First-principles data

With r2SCAN meta-GGA, we obtain for Br3FrSn (space group No. 221) a calculated width of the largest electronic gap close to EF of 0.717 eV and a calculated energy gap between occupied and unoccupied states of 0.717 eV.

Calculations on the point defect Al(Co) in AuCo4Zr (space group No. 216) (on 1 of 16 sublattice sites) with PBEsol+DMFT yield a highest long-lived on-site d-electron moment in the paramagnetic (PM) phase of 0.717 μ_B and a maximum instantaneous local moment of a d shell of 1.567 μ_B.

Calculations on Cd3Zn3S4Se2 (space group Cm) with r2SCAN meta-GGA yield a volume of 23.3 A^3/atom.

Calculations on the point defect Sn(Si) in ordered ZnSiP0.5As1.5 (space group No. 5) (on 1 of 12 sublattice sites) with r2SCAN meta-GGA yield a unit-cell edge length a of 12.20 Å, a lattice parameter b of 5.576 Å, a cell parameter along the c axis of 5.561 Å, a ⟨d⟩ from the doped site to its 4 NNs of 2.558 Å and a change in average atomic volume of 1.524 %.

Calculations on the neutral point defect Pd(Ir) in IrNi2PdSi2 (space group No. 99) (24-atom supercell) with PBEsol+DMFT yield a highest long-lived on-site d-electron moment in the paramagnetic (PM) phase of 0.045 μ_B and a maximum instantaneous local moment of a d shell of 0.953 μ_B.

With HISS, we obtain for the (100) surface of HfCoSi (space group I4/mmm) (9.2 Å film) a DOS within ~0.2 eV of EF of 0.368 states/eV per atom.

With r2SCAN meta-GGA, we obtain for the point defect Pd(Au) in AgAuCa2 (space group No. 225) (on 1 of 8 sublattice sites) an energy of substitution of 0.35 eV.

With r2SCAN+rVV10, we obtain for the (100) surface of Nb2Ni (space group I4/mcm) (12.3 Å film) a surface energy per unit area of 2.96 J/m².

Calculations on the SeSnTe (110) surface (space group No. 62) (7.8 Å thin film) with DFT (PBEsol) yield a work function Φ of 4.76 eV.

With r2SCAN meta-GGA, we obtain for MoTi4 (space group No. 87) a volume of 16.8 A^3/atom.

Calculations on the CrNi5Zn4 (110) surface (space group No. 123) (5.5 Å thin film) with HSEsol (remark: doubtful: the cells may be in different spin or electronic states, so their differences needn't come from the stated change) yield a DOS within ~0.2 eV of EF of 0.279 states/eV per atom.

With r2SCAN+SOC, we obtain for As8P3SbTa6 (space group No. 8) (middle dopant pair) a DOS within ~0.4 eV of EF of 0.132 states/eV per atom.

Calculations on Rb2LiCrI6 (space group P-3m1) with r2SCAN meta-GGA yield a net magnetization of 0.30 Bohr magnetons per atom.

With PBEsol+DMFT, we obtain for AuS4V2 (space group No. 44) a highest long-lived on-site d-electron moment in the paramagnetic (PM) phase of 0.478 μ_B, a maximum instantaneous local moment of a d shell of 1.847 μ_B and a mass enhancement factor of 1.526.

Calculations on the Ba2PSbSn (100) surface (space group No. 11) (7.4 Å thin film) with DFT-LDA yield a surface energy per unit area of 0.42 J/m².

Calculations on the CScSeY (11-20) surface (space group No. 186) (7.2 Å thin film) with DFT (PBEsol) yield a calculated electronic band gap of 0.92 eV.